First-principles data

ScInN2 in Pmc2_1, no. 26, neutral Sc vacancy, 32-atom simulation cell by r2SCAN meta-GGA (remark: doubtful: two programs disagree under PBEsol) → largest spin moment on one atom 0.579 μB
NbZr3HfN5 in Imm2, no. 44 by SevenNet-l3i5 (machine-learned potential) → lowest optical phonon at the zone centre (negative if imaginary) 94.42 cm⁻¹
HfIn2O5 in Cmcm, no. 63, (001) face, 5.4 Å thick by r2SCAN meta-GGA → ionization potential 5.61 eV
Ca3Mg2Al in P4/mmm by r2SCAN+rVV10 → calculated band gap 0.00 eV
Ba3NaSbO6 in R-3c, no. 167, neutral O vacancy, 44-atom simulation cell by r2SCAN meta-GGA → largest shift of a host atom 0.168 Å
GaIn4As5 in I-4, no. 82, (100) face, 14.2 Å thick by r2SCAN meta-GGA → calculated band gap 1.01 eV [expt.: Ga0.2In0.8As (alloy, F-43m): band gap = 0.51 eV (film, 300 K, direct, epitaxial single crystal on (100) GaAs, n = 1e17 to 1e18 cm-3, electroreflectance)]
YAsS4 in P-1 by PET-OMAD-S+D3(BJ) (machine-learned potential) → volume 22.1 Å³ per atom
Zr6C5 in C2/m, no. 12, neutral C vacancy (site 3 of 3), 33-atom supercell, C-rich conditions by PET-MAD-S 1.6 (machine-learned potential) → defect formation energy 2.47 eV
BeK2Rb2As2 in R-3m, no. 166, (11-20) face, 14.2 Å thick by mBEEF (remark: doubtful: it includes the strain energy of another functional's geometry) → surface energy 0.33 J/m²
InAg2Zr in P4mm, no. 99 by r2SCAN meta-GGA → lattice constant a 3.208 Å, lattice constant c 7.638 Å, density 8.908 g/cm³, mean distance to the nearest neighbour 2.909 Å, shortest distance between two atoms 2.854 Å
Al5GaAs3Sb3 in P3m1, no. 156, substitutional S on the As site (next to 1 Al and 3 Ga), on 1 of 12 sublattice sites by r2SCAN meta-GGA → substitution energy 0.27 eV
Rh2MoZr3 in P4/mmm, no. 123, neutral Mo vacancy, 24 atoms per supercell, pure elements as reference by SCAN (remark: doubtful: it includes the strain energy of another functional's geometry) → defect formation energy 1.43 eV
Sn5Ag6 in C2/m, no. 12, neutral Ag vacancy (12-fold site), 33-atom supercell, Ag-rich conditions by r2SCAN+SOC (remark: doubtful: it includes the strain energy of another functional's geometry) → defect formation energy 0.53 eV
Au2Pd3Cr in P2/m, no. 10, substitutional Fe on the Cr site, on 1 of 4 sublattice sites by GGA-PBEsol → substitution energy 0.14 eV
Ru2NbTi in P4/mmm, no. 123, substitutional vanadium on the Nb site, on 1 of 8 sublattice sites by MACE-MPA-0 (machine-learned potential) → substitution energy 0.05 eV
In3Sr2Ba, (101) slab, roughly 8 Å in thickness, a {310} face of the cubic parent, outermost indium substituted with gallium by GGA-PBEsol → work function 2.94 eV
La2CoAlO6 in R-3, (11-20) surface, 8.0 Å film by HSE06 hybrid DFT → mean distance to the nearest neighbour 1.959 Å, distance between the film's outermost nuclei 7.366 Å, shortest distance between two atoms 1.801 Å
GaIn4PAs4 in Cm, no. 8, (010) face, 4.2 Å thick by HISS → calculated band gap 2.44 eV
Co3CsO6 in C2/m, no. 12 by GGA-PBEsol → volume 14.0 Å³ per atom
AuMgSb in F-43m, no. 216, (110) face, 9.1 Å thick by r2SCAN meta-GGA → density of states within about 0.2 eV of the Fermi level 0.124 states/eV per atom
BiCs2Cl5 in I4mm, no. 107, neutral Cl self-interstitial, 32-atom simulation cell by r2SCAN meta-GGA → net spin moment of the cell 1 μB, largest spin moment on one atom 0.168 μB
PdMg4Ba in Pmma, no. 51, neutral antisite Mg on the Pd sublattice, 24 atoms per supercell, pure elements as reference by GGA-PBEsol → defect formation energy 2.11 eV
HfTi2SiO8 in P2, F substituting for O (next to 1 Si), 1 in 16 by GGA-PBEsol → net spin moment of the cell 1 μB, largest spin moment on one atom 0.246 μB
LaYS2 in R-3m, (11-20) surface, 7.9 Å film by GGA-PBEsol → work function 2.54 eV